DFT results

PET-OMat-S (machine-learned potential) run on AlMn2Sb (No. 4) finished: G_VRH = 42.01 GPa, isotropic Young's modulus in the Voigt–Reuss–Hill (VRH) scheme = 111.7 GPa, Poisson's ratio from the Hill-averaged bulk and shear moduli = 0.330, longitudinal sound speed in the polycrystalline material = 4.901 km/s, polycrystalline shear wave velocity = 2.471 km/s, elastic Debye temperature θD = 330.1 K
GW (G₀W₀@PBEsol) run on GeSnO4 (No. 65) finished: calculated Eg^dir = 2.126 eV